{"compound": "ordered W0.5Mo0.5Al5", "space_group": "P312", "system": "Sn_Al (site 5 of 5), 1 in 30", "method": "PBE", "remark": "doubtful: it includes the strain energy of another functional's geometry", "substitution energy [eV]": 1.54}
{"compound": "ordered Ti2In0.5Al0.5C", "space_group": "P-6m2", "system": "Si_Al, 1 in 4", "method": "PBE+rVV10L", "remark": "doubtful: it includes the strain energy of another functional's geometry", "substitution energy [eV]": -0.45}
{"compound": "HfPtSe4", "space_group": "P-3m1", "system": "Br_Se (next to 3 Pt), 1 in 16", "method": "r²SCAN+rVV10", "remark": "doubtful: it includes the strain energy of another functional's geometry", "substitution energy [eV]": 0.57}
{"compound": "ScBi2SbTe6", "system": "Ga substituting for Bi (site 2 of 2) in a sheet, 1 in 4", "method": "PBEsol", "substitution energy [eV]": 0.37}
{"compound": "SrAlSnH", "space_group": "P3m1", "system": "P substituting for Sn, 1 in 9", "method": "LDA", "remark": "doubtful: it includes the strain energy of another functional's geometry", "substitution energy [eV]": -0.37}
{"compound": "WSiC2", "space_group": "P63mc", "system": "Cr substituting for W, 1 in 8", "method": "PBE", "substitution energy [eV]": -0.08}
{"compound": "beta-MoSi2", "system": "W_Mo, 1 in 9", "method": "PBE", "substitution energy [eV]": 0.57}
{"compound": "ordered PbHf0.5Ti0.5O3", "space_group": "P4mm", "system": "Al_Pb, 1 in 8", "method": "PET-OMat-S+D3(BJ) (machine-learned potential)", "substitution energy [eV]": -1.38}
{"compound": "NbMoN2", "space_group": "P-6m2", "system": "Ta substituting for Nb, 1 in 8", "method": "PBEsol", "substitution energy [eV]": 0.03}
{"compound": "ordered Si0.5Sn0.5", "space_group": "R3m", "system": "Bi_Sn (next to 4 Sn), 1 in 16", "method": "LDA", "remark": "doubtful: it includes the strain energy of another functional's geometry", "substitution energy [eV]": 0.64}
{"compound": "CuAlTe2", "space_group": "I-42d", "system": "Cd substituting for Al, 1 in 8", "method": "PET-OMAD-S (machine-learned potential)", "substitution energy [eV]": 0.34}
{"compound": "PaSO", "space_group": "F-43m", "system": "N_S, 1 in 8", "method": "PET-OMat-S (machine-learned potential)", "substitution energy [eV]": -3.40}
{"compound": "SrMnCoAs2", "space_group": "I-4m2", "system": "Ni_Mn, 1 in 5", "method": "PBEsol", "substitution energy [eV]": -0.41}
{"compound": "α-Ta", "system": "Sn_Ta, 1 in 32", "method": "r²SCAN+rVV10", "remark": "doubtful: it includes the strain energy of another functional's geometry", "substitution energy [eV]": -0.22}
{"compound": "ordered Si0.5Ge0.5", "space_group": "Cm", "system": "S_Ge (site 5 of 5), 1 in 15", "method": "PBEsol", "substitution energy [eV]": 1.24}
{"compound": "CaPd2Ge2", "space_group": "I4/mmm", "system": "Sn_Ge, 1 in 10", "method": "r2SCAN", "substitution energy [eV]": 0.25}
{"compound": "Sc2VN3", "space_group": "P-3m1", "system": "Ti_V, 1 in 4", "method": "PET-OMat-S (machine-learned potential)", "substitution energy [eV]": -1.58}
{"compound": "CdS", "space_group": "Imm2", "system": "In substituting for Cd, under -1% of biaxial strain in the (110) plane, 1 in 16", "method": "RPBE", "substitution energy [eV]": 0.88}
{"compound": "ordered ZnS0.5Se0.5", "space_group": "P-4m2", "system": "Bi_Se, under -0.8% of biaxial strain in the (001) plane, 1 in 8", "method": "PBE+D3", "remark": "doubtful: it includes the strain energy of another functional's geometry", "substitution energy [eV]": 3.24}
{"compound": "HfSn2S5Se", "space_group": "P3m1", "system": "P_Se, 1 in 4", "method": "r²SCAN+D3(BJ)", "substitution energy [eV]": 1.98}
{"compound": "TaNb2WRu2", "space_group": "P4mm", "system": "Hf substituting for Ta, 1 in 4", "method": "PBEsol", "substitution energy [eV]": -0.43}
{"compound": "MgZnSe2", "space_group": "P3m1", "system": "As substituting for Se (next to 1 Mg and 3 Zn), 1 in 18", "method": "PBE+D3(BJ)", "remark": "doubtful: it includes the strain energy of another functional's geometry", "substitution energy [eV]": 2.39}
{"compound": "WC-type TaC", "system": "Mo_Ta, 1 in 18", "method": "LDA", "substitution energy [eV]": 0.10}
{"compound": "ordered AlP0.8As0.2", "space_group": "R3m", "system": "S_As, 1 in 4", "method": "PBEsol", "remark": "doubtful: it includes the strain energy of another functional's geometry", "substitution energy [eV]": -0.28}
{"compound": "Sr4Sn2BiSbP4", "space_group": "Fmm2", "system": "Ba_Sr (next to 5 P and 1 Sn), 1 in 8", "method": "PBE+D3", "remark": "doubtful: it includes the strain energy of another functional's geometry", "substitution energy [eV]": 0.16}
{"compound": "AlB2-type MgB2", "space_group": "P6/mmm", "system": "Cd_Mg, 1 in 8", "method": "r2SCAN", "remark": "doubtful: it includes the strain energy of another functional's geometry", "substitution energy [eV]": 2.16}
{"compound": "ordered Ta0.5Nb0.5Al3", "space_group": "C2/m", "system": "In_Al (next to 8 Al, 2 Nb and 2 Ta), 1 in 36", "method": "PBEsol", "substitution energy [eV]": 1.10}
{"compound": "Cd2ZnSeTe2", "space_group": "P3m1", "system": "N substituting for Se, 1 in 4", "method": "PET-OMat-S (machine-learned potential)", "substitution energy [eV]": 3.22}
{"compound": "rock-salt HfN", "space_group": "Fm-3m", "system": "C_N, 1 in 16", "method": "MACE-MPA-0 (machine-learned potential)", "substitution energy [eV]": 1.09}
{"compound": "TiHfCN", "space_group": "P4mm", "system": "O_N (next to 1 Hf and 5 Ti), 1 in 8", "method": "MACE-MPA-0 (machine-learned potential)", "substitution energy [eV]": -1.93}
{"compound": "Ga13Ge2", "space_group": "R-3m", "system": "N_Ga (next to 2 Ge), 1 in 26", "method": "PBEsol", "remark": "doubtful: it includes the strain energy of another functional's geometry", "substitution energy [eV]": 1.20}
{"compound": "ordered Mo0.5W0.5S1.5Se0.5", "space_group": "P3m1", "system": "Bi_Se (next to 3 Mo), 1 in 6", "method": "vdW-DF-cx", "remark": "doubtful: it includes the strain energy of another functional's geometry", "substitution energy [eV]": 2.07}